DFT results

Within r²SCAN, MnMoN2 [R3m] is found to have a net moment of 0.00 μB per atom.
Within r2SCAN+rVV10, Ba3SrPtHg3 [R-3m] is found to have a width of the hyperbolic range of photon energy of 0.00 eV, a chroma C* of 4, a lightness L* of 73, a redness a* of -1, a yellowness b* of -4 and a least plasma energy over polarisations of 4.49 eV.
Within HSE, MgBeCl4 [Cmcm] is found to have an energy of formation of -1.71 eV per atom.
Pd2MnSn [Fm-3m] was studied in r²SCAN, where its root-mean-square Fermi velocity equals 8.75 10⁵ m/s and its excess of the majority spin's squared plasma frequency over the minority's equals 15.2 eV².
Nb2TcOs [Fm-3m] was studied in r²SCAN, where its resistivity at 300 K equals 28.6 μΩ cm.
Within HSE, Cs3IO5 [Cmcm] is found to have an energy of formation of -1.07 eV per atom.
Within r²SCAN, niobium oxydichloride [Pmn2_1] is found to have a volume of 21.4 Å³ per atom.
Within vdW-DF3-opt2, BaCa5I6F6 [Pmm2] is found to have a shear modulus of 16.8 GPa and a Young's modulus of 41.6 GPa.
Within r2SCAN+rVV10, CaY3 [Pm-3m] (remark: the magnetic order is undecided) is found to have a largest atomic moment of 0.47 μB, a magnetisation of 0.00 T, a size of the spin polarisation at Fermi level of 0.0 % and a lead of parallel spins over the best other order of -3.5 meV per magnetic atom.
Ni3Ga4Si3 [Im-3m] was studied in PBEsol, at 300 K with vibrations, where its volume at 300 K with vibrations by PBEsol equals 14.06 Å³ per atom.
Within r²SCAN, Ac3ThPbAs3 [Pm-3m] is found to have a computed band gap of 0.00 eV.
Within r²SCAN, Ni2PdAgN [P4/mmm] is found to have a volume of 12.1 Å³ per atom.
ordered In0.5Al0.5S [C2/c] was studied in r2SCAN+rVV10, where its computed band gap equals 1.80 eV.
Ti3InC2 [R3m] was studied in GGA-PBEsol, where its resistivity at 300 K of a square wire 8 nm wide equals 23.4 μΩ cm.
Within r2SCAN+rVV10, lutetium mononitride [Fm-3m] is found to have a net moment of 0.00 μB per atom.
Cs2NaAsBr6 [Fm-3m] was studied in r2SCAN+rVV10, where its volume equals 33.1 Å³ per atom.